When SnPb4CGe4 (space group R3m) is calculated with r2SCAN, the V/N is 28.7 Å³/atom.

We ran PBEsol on Au₃Ag₄In₅ (space group Cm) (biaxial ε_∥ = -2.25%, (010) plane) and found that its V/N is 19.2 Å³/atom.